Simulation summary

## Al-W compound Al5W (P6322)
RPBE + defect scattering theory results
remark: not checked against measurements; this defect holds the excess only above a site fraction of about 7e-11 at 400 °C; only the initial slope, as a whole at.% may add far less
residual resistivity rise per at.% of W above stoichiometry, dilute limit, excess W replacing Al on the 2b Wyckoff site: 55.4 μΩ cm